First-principles data

We ran ωB97X-D3(BJ) on the gas-phase oxidative addition Rh(hfac)(CO) + CH<sub>3</sub>CH<sub>2</sub>I -> Rh(C<sub>2</sub>H<sub>5</sub>)(hfac)I(CO) (hfac = hexafluoroacetylacetonate) (hfac: hexafluoroacetylacetonate) and found that its C···I separation in the product after cleavage of this bond is 3.39 Å, its C–I Mayer bond order in the product (broken bond) is 0.02, its Rh–C internuclear separation for the product's new bond is 2.04 Å, its Mayer's bond order for the new rhodium-carbon bond in the reaction product is 1.04, its Rh–I internuclear separation for the product's new bond is 2.56 Å and its Mayer's bond order for the new rhodium-iodine bond in the reaction product is 1.08. When the reactant complex of the gas-phase oxidative addition NbCp(CO)3 + CH3CH2I → Nb(C2H5)CpI(CO)3 (multiplicity = 1) is calculated with ωB97X-D3(BJ), the scissile C–I bond distance is 2.14 Å, the C-I MBO (bond broken on reaction) is 0.98, the Nb–C distance (bond formed in the reaction) is 4.01 Å, the Mayer bond order for the niobium–carbon bond established in the course of the reaction is 0.00, the Nb–I distance (bond formed in the reaction) is 2.81 Å and the Mayer bond order for the niobium–iodine bond established in the course of the reaction is 0.61.